| Crystal | Case | Theory | Remark | Work function after adsorption [eV] |
|---|---|---|---|---|
| bare TiN (100) substrate | intact adsorbed H2S, surface coverage 0.86 nm⁻² | r²SCAN on r²SCAN+rVV10 geometries | - | 2.48 |
| bare Ru(0001) | intact adsorbed EtI, coverage 0.99 per nm² | r²SCAN on r²SCAN+rVV10 geometries | at best metastable, as a reacted form is lower | 3.99 |
| bare Ir(111) surface | intact adsorbed Pt(MeCp)Me3, surface coverage 0.98 nm⁻² | r²SCAN on r²SCAN+rVV10 geometries | - | 3.69 |
| p(2×1)-O/Mo(110) (0.5 ML, threefold hollow) | adsorbed atomic F, surface coverage 0.89 nm⁻² | r²SCAN on r²SCAN+rVV10 geometries | - | 5.25 |
| bare Rh(111) surface | reacted SiH3 (split into SiH (on Rh) and 2 × H (on Rh)), surface coverage 1.01 nm⁻² | r²SCAN on r²SCAN+rVV10 geometries | other products may be lower | 5.00 |
| bare RuAl (110) substrate | reacted RuO4 (split into O2Ru (on Al and Ru) and 2 × O (on Al and Ru)), surface coverage 1.00 nm⁻² | r²SCAN on r²SCAN+rVV10 geometries | other products may be lower | 5.53 |